Compound & Symmetry & Case & Method & Result \\
\hline
PdS2O7 & P21/c & at 300 K & r²SCAN & frequency ω at which the normalized cumulative κL reaches 50% 41 cm⁻¹ \\
A-site-ordered perovskite GdCu3Fe4O12 & - & at T = 600 K & r2SCAN+U & frequency ω at which the normalized cumulative κL reaches 50% 62 cm⁻¹; frequency ω at which the normalized cumulative κL reaches 90% 277 cm⁻¹ \\
Pd(SO4)2 & C2/m & at T = 600 K & r2SCAN+rVV10 & frequency ω at which the normalized cumulative κL reaches 50% 81 cm⁻¹ \\
BaAu2(SO4)4 & C2/m & at 300 K & r²SCAN & frequency ω at which the normalized cumulative κL reaches 90% 331 cm⁻¹ \\
La2(CN2)3 & C2/m & at T = 300 K & r²SCAN & frequency ω at which the normalized cumulative κL reaches 50% 61 cm⁻¹; frequency ω at which the normalized cumulative κL reaches 90% 144 cm⁻¹ \\
AgCuZnF6 & P-31c & at 300 K & r²SCAN & frequency ω at which the normalized cumulative κL reaches 50% 50 cm⁻¹; frequency ω at which the normalized cumulative κL reaches 90% 146 cm⁻¹ \\
suolunite (Ca2Si2O5(OH)2·H2O) & Fdd2 & at 300 K & r²SCAN & frequency ω at which the normalized cumulative κL reaches 50% 69 cm⁻¹ \\
Mn3Cr4CmO12 & Im-3 & at T = 600 K & r2SCAN+U & frequency ω at which the normalized cumulative κL reaches 50% 61 cm⁻¹; frequency ω at which the normalized cumulative κL reaches 90% 336 cm⁻¹ \\
Sr2(CN2)F2 & P-3m1 & at 300 K & r²SCAN & frequency ω at which the normalized cumulative κL reaches 50% 63 cm⁻¹ \\
BiMnIn2S6 & P21/m & at 300 K & r2SCAN+rVV10 & frequency ω at which the normalized cumulative κL reaches 50% 32 cm⁻¹; frequency ω at which the normalized cumulative κL reaches 90% 116 cm⁻¹ \\
Ca(N3)2 & Fddd & at T = 300 K & r²SCAN & frequency ω at which the normalized cumulative κL reaches 50% 91 cm⁻¹ \\
β-Li2SO4 & P21/c & at 300 K & r²SCAN & frequency ω at which the normalized cumulative κL reaches 50% 59 cm⁻¹ \\
CuRhF6 & R-3 & at T = 600 K & r²SCAN & frequency ω at which the normalized cumulative κL reaches 50% 77 cm⁻¹; frequency ω at which the normalized cumulative κL reaches 90% 179 cm⁻¹ \\
SrMg3(CO3)4 & R32 & at T = 300 K & r²SCAN & frequency ω at which the normalized cumulative κL reaches 50% 93 cm⁻¹; frequency ω at which the normalized cumulative κL reaches 90% 212 cm⁻¹ \\
Ca4Al6O12S & I-43m & at T = 600 K & r²SCAN & frequency ω at which the normalized cumulative κL reaches 50% 55 cm⁻¹ \\
Ti3W(PO4)6 & R3 & at T = 300 K & r²SCAN & frequency ω at which the normalized cumulative κL reaches 50% 83 cm⁻¹; frequency ω at which the normalized cumulative κL reaches 90% 316 cm⁻¹ \\